Simulation summary

HSE06-D3(BJ)//r2SCAN+rVV10 predicts that the reaction SiH4(g) + Cl* → H* + SiH3Cl(g) (exchange with a surface group; the two bonds swap partners) at a surface Si atom on Si(001)-(2×1):Cl at an in-plane strain of −1.5% (2.29 nm² supercell) (remark: not checked against measurements; includes a rearrangement after desorption) has a desorption energy of the gaseous product of -0.09 eV. HSE06-D3(BJ)//r2SCAN+rVV10 predicts that the reaction H* + H* → H2(g) (recombinative desorption) at neighbouring atoms of two dimers in one row (Si-H and Si-H) on otherwise clean Si(001)-2×1 with one Ge atom replacing the atom at the nearest equivalent top site not bonded to the site (2.36 nm² supercell) (remark: not checked against measurements; a bare dimer is flat rather than buckled in some state; includes a rearrangement after desorption) has a desorption energy of the gaseous product of -0.24 eV. rev-vdW-DF2//r2SCAN+rVV10 gives the etch step (*O)2SiF2 + HF(g) + HF(g) → (*O)SiF3 + *OH + HF(g) (HF breaking the Si-O back bond, with a second HF as the proton's relay; once the site has reacted with 1 HF) on (101) surface of α-cristobalite SiO<sub>2</sub> with 4.9 fluorine atoms per square nanometer (cell area 1.63 nm²) (remark: not checked against measurements; a better way to the gas may need less) a desorption energy of the gaseous product of 0.24 eV. HSE06-D3(BJ)//r2SCAN+rVV10 predicts that the etch step *OH + *OH → *O + H2O(g) (H2O forming from OH and a neighbouring OH; once the site has reacted with 2 HF) on bare (0001) surface of α-Al<sub>2</sub>O<sub>3</sub> (1.37 nm² supercell) (remark: not checked against measurements; a better way to the gas may need less) has a desorption energy of the gaseous product of 1.34 eV. r2SCAN+rVV10 predicts that the etch step (*N)2(*NH)SiF + HF(g) + HF(g) → (*N)(*NH)SiF2 + *NH + HF(g) (HF breaking the Si-N back bond (to *N), with a second HF as the proton's relay) on (0001) face of beta-Si<sub>3</sub>N<sub>4</sub> carrying 6.0 OH and 6.0 NH groups per square nanometer (cell area 1.50 nm²) (remark: not checked against measurements; a better way to the gas may need less; the surface is metastable, as it has a lower form) has a desorption energy of the gaseous product of 0.30 eV. r2SCAN+rVV10 predicts that the ligand transfer F* + SiHCl(CH3)2 → Cl* + SiHF(CH3)2, which hands Cl to a top Hf atom (originally bonded to 5 F and 3 O) on m-HfO<sub>2</sub>(-111) fluorinated to 18.3 F per nm² (1.31 nm² supercell) (remark: not checked against measurements; includes a rearrangement after desorption; the ligand ends on another atom; the starting site has a lower form; the surface is metastable, as it has a lower form) has a desorption energy of the gaseous product of -0.43 eV. RPBE//r2SCAN+rVV10 gives the etch step *Ti + *NH2 + HCl(g) → *Ti-Cl + NH3(g) (HCl turning NH2 into NH3; once the site has reacted with 2 HCl) on clean TiN(100) (1.16 nm² supercell) (remark: not checked against measurements; a better way to the gas may need less; its electronic state is in doubt) a desorption energy of the gaseous product of 0.80 eV. r2SCAN+rVV10 gives the etch step *WI3 + *I → WI4(g) (the W is an adatom, and takes I from the terrace) on W(110) with 0.9×10¹⁴ I/cm² on its terrace (1.13 nm² supercell) (remark: not checked against measurements; the open-shell product is less sure) a desorption energy of the gaseous product (from its lowest adsorbed form found) of 7.66 eV. rev-vdW-DF2//r2SCAN+rVV10 predicts that the reaction CH3* + H* → CH4(g) (recombinative desorption) at two neighbouring top atoms (Si-CH3 and Si-H) on 4H-SiC(0001) slab with the remaining surface sites capped by H atoms (cell area 0.98 nm²) (remark: not checked against measurements; includes a rearrangement after desorption) has a desorption energy of the gaseous product of -0.02 eV. rev-vdW-DF2//r2SCAN+rVV10 gives the etch step *OH + *OH → *O + H2O(g) (H2O forming from OH and a neighbouring OH; once the site has reacted with 2 HCl) on clean MgO(100) surface (cell area 1.41 nm²) (remark: not checked against measurements; includes a rearrangement after desorption) a desorption energy of the gaseous product of -0.05 eV. RPBE//r2SCAN+rVV10 gives the etch step *MoOCl2 + *Cl → MoOCl3(g) (the Mo is an adatom, and takes Cl from the terrace) on Mo(110) with 3.6×10¹⁴ Cl/cm² on its terrace (1.12 nm² supercell) (remark: not checked against measurements; a structure isn't fully relaxed; the open-shell product is less sure) a desorption energy of the gaseous product (from its lowest adsorbed form found) of 3.03 eV. ωB97M-V//r2SCAN+rVV10 gives the reaction O-H* + O-Sn(NMe2)3* → (O)2Sn(NMe2)2* + HNMe2 (later ligand exchange; following O-H* + Sn(NMe2)4 → O-Sn(NMe2)3* + HNMe2; the grafted Sn is bonded to one O and one OH of the surface) on OH-terminated β-Ga<sub>2</sub>O<sub>3</sub>(010) with 5.8 terminal OH/nm² plus 5.8 bridging OH/nm² (1.37 nm² supercell) (remark: not checked against measurements) a desorption energy of the gaseous product of 1.71 eV.